First-principles data

L12 PuAl3 (biaxially strained by +1.5% in the (001) plane) was studied in HSE06 (remark: doubtful: the cells may be in different spin or electronic states, so their differences needn't come from the stated change), where its density of states within about 0.4 eV of the Fermi level equals 0.541 states/eV per atom.